Calculated properties

Pd<sub>4</sub>P in No. 88; LDA; computed VBM–CBM gap: 0.00 eV
Pt4SSe4Te3 in Cm, neutral Se vacancy (site 4 of 4), 24-atom cell, from the pure elements; rev-vdW-DF2 (remark: doubtful: it includes the strain energy of another functional's geometry); defect formation enthalpy ΔH<sub>f</sub>: 1.76 eV
Au4Mg2SiGeS6Se2 in Cm; r²SCAN; atomic volume: 22.7 A^3/atom
WSTe in No. 187, tellurium-site phosphorus, substituted fraction x = 1/8; r2SCAN+D3(BJ); computed E<sub>LUMO</sub> − E<sub>HOMO</sub>: 0.000 eV